First-principles data

Crystal & Method & Remark & Result \\
\hline
a-Al$_{0.6}$Si$_{0.4}$O$_{0.68}$N$_{0.68}$ & r2SCAN+rVV10 & a learned potential made the glass & ρ 3.036 g/cm3; Young modulus 187 GPa; ⟨CN_cation⟩ 4.19; avg. bond length 1.793 angstrom; energy of formation ΔE$_{f}$ -2.12 eV atom⁻¹ \\
a-TiO$_{2}$-Nb$_{2}$O$_{5}$-ZrO$_{2}$ (molar ratio 69.5:19.8:10.8) & DFT (r2SCAN) & a learned potential made the glass & static relative permittivity 28.6 \\